Calculated properties

r²SCAN gives FeHLaSi (P4/mmm, tetragonal) a maximum on-site magnetic moment of 2.48 μ_B, a saturation magnetic polarisation Js of 0.00 T, an absolute value of the spin polarization at EF of 0.00 % and a magnetic energy difference ΔE = E_other − EFM (lowest-energy other order) of -43 meV per magnetic atom. r²SCAN gives C₆Fe₂La₃Mn (Amm2, orthorhombic) a maximum on-site magnetic moment of 2.74 μ_B, a saturation magnetic polarisation Js of 0.00 T, an absolute value of the spin polarization at EF of 0.00 % and a magnetic energy difference ΔE = E_other − EFM (lowest-energy other order) of -22 meV per magnetic atom. r²SCAN gives ScCo2Pt (Fmmm) (remark: the magnetic order is undecided) a maximum on-site magnetic moment of 2.09 μ_B, a saturation magnetic polarisation Js of 0.73 T, an absolute value of the spin polarization at EF of 44 % and a magnetic energy difference ΔE = E_other − EFM (lowest-energy other order) of 0.0 meV per magnetic atom. r²SCAN gives ordered FeSn₀.₅Ge₀.₅ (R-3m, rhombohedral) (remark: the magnetic order is undecided) a maximum on-site magnetic moment of 2.55 μ_B, a saturation magnetic polarisation Js of 0.00 T, an absolute value of the spin polarization at EF of 0.00 % and a magnetic energy difference ΔE = E_other − EFM (lowest-energy other order) of -1 meV per magnetic atom. r²SCAN gives NbS₈V₃ (Cm, monoclinic) a maximum on-site magnetic moment of 1.23 μ_B and a saturation magnetic polarisation Js of 0.20 T. r²SCAN+U gives O₄SiV₂ (Pnma, orthorhombic) (remark: the magnetic order is undecided) a maximum on-site magnetic moment of 2.27 μ_B, a saturation magnetic polarisation Js of 0.00 T and a magnetic energy difference ΔE = E_other − EFM (lowest-energy other order) of -67 meV per magnetic atom. r²SCAN+U predicts that CrO₆Sc₂Zn (P1, triclinic) has a maximum on-site magnetic moment of 1.68 μ_B, a saturation magnetic polarisation Js of 0.21 T and a magnetic energy difference ΔE = E_other − EFM (lowest-energy other order) of 2 meV per magnetic atom. r²SCAN predicts that Ba₇Ir₆O₁₉ (C2/m, monoclinic) has a maximum on-site magnetic moment of 0.28 μ_B, a saturation magnetic polarisation Js of 0.00 T and a magnetic energy difference ΔE = E_other − EFM (lowest-energy other order) of -7 meV per magnetic atom. r²SCAN predicts that Cu₃Nb₂V₅ (P2/m, monoclinic) has a maximum on-site magnetic moment of 1.41 μ_B, a saturation magnetic polarisation Js of 0.00 T, an absolute value of the spin polarization at EF of 0.00 % and a magnetic energy difference ΔE = E_other − EFM (lowest-energy other order) of -28 meV per magnetic atom. r²SCAN gives EuPtTiTe5 (Pm) (remark: the magnetic order is undecided) a maximum on-site magnetic moment of 6.81 μ_B, a saturation magnetic polarisation Js of 0.32 T, an absolute value of the spin polarization at EF of 91 % and a magnetic energy difference ΔE = E_other − EFM (lowest-energy other order) of 0.0 meV per magnetic atom. r²SCAN predicts that Cu₂VZn (Pmma, orthorhombic) has a maximum on-site magnetic moment of 0.56 μ_B, a saturation magnetic polarisation Js of 0.00 T and an absolute value of the spin polarization at EF of 0.00 %. r²SCAN+rVV10 predicts that Mo₂O₇W (P2₁2₁2₁, orthorhombic) (remark: the magnetic order is undecided) has a maximum on-site magnetic moment of 0.13 μ_B, a saturation magnetic polarisation Js of 0.00 T, an absolute value of the spin polarization at EF of 0.00 % and a magnetic energy difference ΔE = E_other − EFM (lowest-energy other order) of 0.0 meV per magnetic atom. r²SCAN predicts that Fe₅MgNb₄Sb₅ (I-4, tetragonal) (remark: the magnetic order is undecided) has a maximum on-site magnetic moment of 1.86 μ_B, a saturation magnetic polarisation Js of 0.13 T, an absolute value of the spin polarization at EF of 100 % and a magnetic energy difference ΔE = E_other − EFM (lowest-energy other order) of 3 meV per magnetic atom. r²SCAN+U gives Lu2NiO4 (Cccm) a maximum on-site magnetic moment of 1.70 μ_B, a saturation magnetic polarisation Js of 0.00 T and a magnetic energy difference ΔE = E_other − EFM (lowest-energy other order) of -54 meV per magnetic atom. r²SCAN predicts that FeNaSe₂ (Fddd, orthorhombic) has a maximum on-site magnetic moment of 3.49 μ_B, a saturation magnetic polarisation Js of 0.00 T and a magnetic energy difference ΔE = E_other − EFM (lowest-energy other order) of -333 meV per magnetic atom. r²SCAN gives Ag₄O₅Ru (P-1, triclinic) a maximum on-site magnetic moment of 1.26 μ_B and a saturation magnetic polarisation Js of 0.00 T.